Co2Pd (space group P-62m), (10-10) surface, 15.5 Å film by HSEsol (remark: doubtful: the cells may be in different spin or electronic states, so their differences needn't come from the stated change) -> net magnetic moment μ 1.4 μ_B/atom
tetragonal ScPdGa$_5$ (space group P4/mmm), neutral Sc on the Pd site (Sc$_{Pd}$), 28-atom supercell by HSE06 -> D(E) averaged from about 0.4 eV below to about 0.4 eV above E$_F$ 0.295 states/eV per atom
(110) cubic MgYNiCu surface (space group F$\bar{4}$3m), d$_{slab}$ = 11.4 Å by r²SCAN -> surface energy γ 1.1 J/m^2
(010) monoclinic Ba$_4$Sr$_3$Ca$_2$ surface (space group C2/m), d$_{slab}$ = 10.0 Å by HSE06 -> D(E) averaged from about 0.2 eV below to about 0.2 eV above E$_F$ 1.225 states/eV per atom
(110) tetragonal CrMn$_2$Ni surface (space group P4/mmm), d$_{slab}$ = 4.1 Å by MEAM (force field) -> surface energy γ 1.6 J/m^2
orthorhombic WIr$_2$Al$_8$ (space group Immm) by PBEsol -> D(E) averaged from about 0.4 eV below to about 0.4 eV above E$_F$ 0.260 states/eV per atom, shear modulus (VRH average) 95.78 GPa, E$_{VRH}$ 239.4 GPa, ν$_H$ 0.249, aggregate compressional wave velocity V$_P$ 6.035 km s⁻¹, aggregate shear-wave velocity V$_S$ 3.486 km s⁻¹
rhombohedral MgCd$_3$ZnTe$_5$ (space group R3m) by PBEsol -> Debye temperature from elastic constants 171.3 K
cubic Na$_9$Li$_6$Mg (space group Pm$\bar{3}$m), far configuration by PET-OMat-S (machine-learned potential) (remark: doubtful: the cells may differ in a second way, such as a distortion that only some of them made, so their differences needn't come from the stated change) -> defect pairing energy (negative when pairing is favourable) 0.014 eV